Computed values

r²SCAN predicts that the (111) surface of C15 GdFe2 (Fd-3m) (ending in Gd over 3 Fe) has an electron work function of 2.4 eV. r²SCAN gives the (100) surface plane of cubic AuMgCa4 (F-43m) (2 Au termination above 2 Ca) an electron work function of 3.0 eV. r²SCAN gives the (110) surface plane of cubic Cu4MgY (F-43m) (2 Cu termination above YMgCu2) an electron work function of 4.3 eV. r²SCAN predicts that the (101) surface of VGa (P4/mmm) (ending in VGa over VGa) has an electron work function of 4.6 eV. r²SCAN predicts that the (113) surface plane of orthorhombic CuNiLa2Ge4 (Amm2) (Cu termination above Ge) has an electron work function of 3.7 eV. r²SCAN gives the (210) surface of TiP2 (Pnma) (ending in half a plane of P over P) an electron work function of 4.8 eV. r²SCAN predicts that the (010) surface plane of orthorhombic Al7Cu5Ca (Imm2) (Al termination above Al and 4 Cu) has an electron work function of 4.3 eV. r²SCAN gives the (100) surface plane of bismuth ruthenate pyrochlore (Bi (out of Bi2Ru2) termination above 3 O (out of 5 O) and O) an electron work function of 3.3 eV. r²SCAN predicts that the (0001) surface plane of rhombohedral Rh3ScSi7 (R-3c) (Sc termination above 3 Si) has an electron work function of 4.0 eV. r²SCAN gives the (001) surface plane of orthorhombic PdRhLa (Imma) (La termination above 2 Rh) an electron work function of 2.1 eV. r²SCAN predicts that the (01-12) surface plane of rhombohedral ScAl3 (scandium trialuminide) (R-3m) (2 Al termination above ScAl) has an electron work function of 4.3 eV. r²SCAN gives the (11-21) surface plane of hexagonal InRhY (P-62m) (2 Rh termination above 2 Y) an electron work function of 3.6 eV. r²SCAN predicts that the (111) surface plane of cubic GaTaNi2 (Fm-3m) (a half layer of Ga termination above Ni) has an electron work function of 4.9 eV. r²SCAN predicts that the (100) surface plane of cubic In2RhLi (Fm-3m) (LiRh termination above 2 In) has an electron work function of 3.4 eV. r²SCAN gives the (011) surface plane of orthorhombic Sc5As2Se (Pnma) (As termination above Sc) an electron work function of 3.5 eV. r2SCAN+rVV10 predicts that the (001) surface of CuTiSn2S5 (Cmc21) (ending in SnS over S) has an electron work function of 5.2 eV. r²SCAN gives the (10-10) surface of Zr3Ti3SiAs2 (P-62m) (ending in Zr over As) an electron work function of 3.6 eV. r²SCAN gives the (100) surface plane of monoclinic Pt3NiSi4 (P21/m) (Si termination above Si and Ni2Pt2) an electron work function of 5.0 eV. r²SCAN gives the (100) surface of Sr2CaPd4Sb3 (P-4m2) (ending in SrPd2Sb2 over SrCaPd2Sb) an electron work function of 4.0 eV. r²SCAN predicts that the (001) surface plane of tetragonal SnRhCrO6 (P42nm) (a half layer of SnO2 termination above RhO2) has an electron work function of 5.3 eV. r²SCAN gives the (01-12) surface plane of rhombohedral IrRh3Sr2 (R-3m) (2 Rh termination above Sr) an electron work function of 3.8 eV. r²SCAN gives the (100) surface of ScCu2Al (Fm-3m) (ending in ScAl over 2 Cu) an electron work function of 3.7 eV. r²SCAN predicts that the (112) surface plane of orthorhombic AlZn2SrGe (Imm2) (Zn termination above SrZnAl) has an electron work function of 3.5 eV. r²SCAN predicts that the (001) surface plane of orthorhombic Sn2CuSr (Cmcm) (Sn2CuSr termination above Sn2CuSr) has an electron work function of 3.9 eV.